| formula | symmetry | case | theory | average DOS within approximately ±0.2 eV of the Fermi level [states/eV per atom] |
|---|---|---|---|---|
| tetragonal AuGe2LaPd(1 0 0) surface | P4/nmm, #129 | 6.6 Å film | PBEsol | 0.734 |